Task: estimate the GGA-PBEsol result for the V_Cd⁰ defect (site 2 of 2) in Cd₂HgSe₃ in P3m1 (24-atom cell) (remark: doubtful: the moment doesn't fit the electron count, so bands are partly filled on this k-mesh).
Answer: net spin moment of the cell 0.705 μB and largest spin moment on one atom 0.062 μB

Q: What does LDA give for the Br_S defect (next to 2 Si) in S₄SiSn in P4̄m2 (1 in 16) (remark: doubtful)?
A: The net spin moment of the cell is 0.323 μB and the largest spin moment on one atom is 0.044 μB.

Task: estimate the LDA result for Al substituting for Si in gamma-Fe2SiO4 in Fd-3m (1 in 4).
Answer: net spin moment of the cell 33 μB and largest spin moment on one atom 3.597 μB

Q: What does rev-vdW-DF2 give for a neutral H interstitial in Sc2Ge2Te5 in P-3m1 (36-atom cell)?
A: The net spin moment of the cell is 1 μB and the largest spin moment on one atom is 0.250 μB.

Task: estimate the PBE+U result for Cu substituting for Zn (site 1 of 3) in CdZn3O4 in Pm (1 in 12).
Answer: net spin moment of the cell 1 μB and largest spin moment on one atom 0.726 μB

Task: estimate the PBE+D3 result for the V_Ga⁰ defect (site 2 of 2) in Ga₂InN₃ in P3m1 (24-atom cell) (remark: doubtful: the moment doesn't fit the electron count, so bands are partly filled on this k-mesh).
Answer: net spin moment of the cell 2.88 μB and largest spin moment on one atom 0.261 μB

Task: estimate the GGA-PBE result for the Si_N defect in cubic hafnium(IV) nitride in I4̄3d (1 in 16) (remark: doubtful).
Answer: net spin moment of the cell 0.471 μB and largest spin moment on one atom 0.060 μB

Task: estimate the PBE+D3(BJ) result for the Bi_Se defect in S₃SeW₂ in Pmm2 (1 in 4) (remark: doubtful: the moment doesn't fit the electron count, so bands are partly filled on this k-mesh).
Answer: net spin moment of the cell 0.756 μB and largest spin moment on one atom 0.120 μB